First-principles data

Formula; Symmetry; Theory; Remark; Undoped a-axis Seebeck coefficient at 300 K [μV K⁻¹]; Undoped a-axis Seebeck coefficient at 600 K [μV K⁻¹]; Undoped a-axis Seebeck coefficient at 900 K [μV K⁻¹]; Thermoelectric power of the undoped crystal parallel to the c axis at 300 K [μV K⁻¹]; Thermoelectric power of the undoped crystal parallel to the c axis at 600 K [μV K⁻¹]; Thermoelectric power of the undoped crystal parallel to the c axis at 900 K [μV K⁻¹]
YbI2; P-3m1; r²SCAN + spin-orbit coupling; "The undoped crystal's own electrons and holes change the coefficient by 10 μV/K or more up to 10¹⁹ per cm³ at 300 K, up to 10²¹ at 600 K and up to 10²¹ at 900 K, and the second set's often at heavier doping and lower temperature too. Those values, of which some even have their sign reversed, hang on the gap, and on giving electrons and holes the same relaxation time. r2SCAN usually makes a gap too narrow. HSE06 gives these bands a gap of 2.43 eV; The holes are so heavy that they may hop rather than move in bands, which the calculation assumes"; -622; -331; -246; -619; -292; -184